When an In_{Lu}⁰ center in Ba2LuInSe5 (P21) (36-atom cell, chemical potentials of the pure elements) is calculated with r2SCAN meta-GGA, the ΔE_f is 3.81 eV.
When a V_{Ti}⁰ center (site 2 of 2) in HfTi2SiO8 (Imm2) (48-atom cell, chemical potentials of the pure elements) is calculated with DFT-LDA (remark: doubtful: it includes the strain energy of another functional's geometry), the ΔE_f is 14.60 eV.
When a neutral Ti vacancy (site 3 of 4) in Ti5Nb3C4 (Cm) (24-atom cell, from the pure elements) is calculated with SOGGA (remark: doubtful: it includes the strain energy of another functional's geometry), the ΔE_f is 4.70 eV.
We ran DFT-LDA on a V_{Ti}⁰ center (12-fold site) in Ti4Co7Ge3Si3 (R3m) (34-atom cell, chemical potentials of the pure elements) (remark: doubtful: it includes the strain energy of another functional's geometry) and found that its ΔE_f is 3.35 eV.
When a neutral B interstitial in Au5Ag (Amm2) (36-atom cell, Ag-rich) is calculated with r²SCAN+SOC (remark: doubtful: it includes the strain energy of another functional's geometry), the ΔE_f is 1.25 eV.
When a V_{Ca}⁰ center in Ca2RhNiGe2 (P-4m2) (24-atom cell, chemical potentials of the pure elements) is calculated with MACE-MPA-0 (machine-learned potential), the ΔE_f is 2.11 eV.
We ran MACE-MPA-0 (machine-learned potential) on a H_{i}⁰ center in CaNi4Sb2 (P42/mnm) (28-atom cell, chemical potentials of the pure elements) and found that its ΔE_f is -0.25 eV.
When a V_{Ca}⁰ center (3-fold site) in Ca5SbP2 (I4/mcm) (32-atom cell, chemical potentials of the pure elements) is calculated with HSE06 hybrid DFT (remark: doubtful: it includes the strain energy of another functional's geometry), the ΔE_f is 1.91 eV.
We ran r2SCAN meta-GGA on a V_{N}⁰ center (site 2 of 3) in Ga2AlN3 (P-4m2) (48-atom cell, chemical potentials of the pure elements) and found that its ΔE_f is 5.07 eV.
We ran vdW-DF-cx on an O_{i}⁰ center in Mg3PtPd2Zn3 (P-62m) (27-atom cell, chemical potentials of the pure elements) (remark: doubtful: it includes the strain energy of another functional's geometry) and found that its ΔE_f is -2.26 eV.
When a Li_{i}⁰ center in K3ZnF6 (I4/m) (30-atom cell, chemical potentials of the pure elements) is calculated with SevenNet-l3i5 (machine-learned potential), the ΔE_f is -5.45 eV.
We ran PET-MAD-S 1.6 (machine-learned potential) on a neutral Si-on-Hg antisite in Tl2HgSiSe4 (I-42m) (32-atom cell, from the pure elements) and found that its ΔE_f is 0.94 eV.
We ran HSE06 hybrid DFT on a Rh_{i}⁰ center in RuRhAl12 (Amm2) (28-atom cell, chemical potentials of the pure elements) (remark: doubtful: it includes the strain energy of another functional's geometry) and found that its ΔE_f is -1.36 eV.
When an Au_{Zn}⁰ center in Mg2Sc2Au3Zn (P-4m2) (32-atom cell, chemical potentials of the pure elements) is calculated with HSE06 hybrid DFT (remark: doubtful: it includes the strain energy of another functional's geometry), the ΔE_f is -0.85 eV.
We ran vdW-DF-cx on a N_{i}⁰ center in RuGa2Al6 (P31m) (27-atom cell, chemical potentials of the pure elements) (remark: doubtful: it includes the strain energy of another functional's geometry) and found that its ΔE_f is -0.75 eV.
When a neutral Cl vacancy (next to 3 Mg) in MgAgCl3 (P21/m) (40-atom cell, from the pure elements) is calculated with HSE06 hybrid DFT (remark: doubtful: it includes the strain energy of another functional's geometry), the ΔE_f is 4.77 eV.
When a v_{Ir}⁰ center in V2IrC (P63/mmc) (32-atom cell, chemical potentials of the pure elements) is calculated with HSE06 hybrid DFT (remark: doubtful: it includes the strain energy of another functional's geometry), the ΔE_f is 3.49 eV.
We ran r²SCAN+rVV10 on a W_{Mo}⁰ center in ordered W0.5Mo0.5Se2 (R3m) (24-atom cell, chemical potentials of the pure elements) and found that its ΔE_f is 0.41 eV.
We ran HSE06 hybrid DFT on a V_{Cs}⁰ center in CsBiSTe (R3m) (28-atom cell, chemical potentials of the pure elements) (remark: doubtful: it includes the strain energy of another functional's geometry) and found that its ΔE_f is 3.03 eV.
We ran SevenNet-0 (machine-learned potential) on a neutral Ru vacancy (next to 4 Al and 4 Nb) in TiNb2Ru6Al3 (I4/mmm) (24-atom cell, from the pure elements) and found that its ΔE_f is 1.37 eV.
We ran mBEEF on a V_{In}⁰ center in ordered In0.4Ga0.6As (Cm) (30-atom cell, chemical potentials of the pure elements) (remark: doubtful: it includes the strain energy of another functional's geometry) and found that its ΔE_f is 3.68 eV.
When a Pt_{i}⁰ center in SrMg2PtGe (I4mm) (25-atom cell, chemical potentials of the pure elements) is calculated with DFT (PBEsol), the ΔE_f is 0.07 eV.
When a Pd_{Zn}⁰ center in TiPdZnAl (F-43m) (32-atom cell, chemical potentials of the pure elements) is calculated with HSE06 hybrid DFT (remark: doubtful: it includes the strain energy of another functional's geometry), the ΔE_f is -1.63 eV.
When a Fe_{Co}⁰ center in LaFeCoB2 (I-4m2) (25-atom cell, chemical potentials of the pure elements) is calculated with DFT (PBEsol), the ΔE_f is 0.44 eV.